{"compound": "Nb5MoSn2", "space_group": "P-4m2", "system": "neutral C interstitial, 32-atom cell", "method": "SG4", "density of states within about 0.4 eV of the Fermi level [states/eV per atom]": 0.840}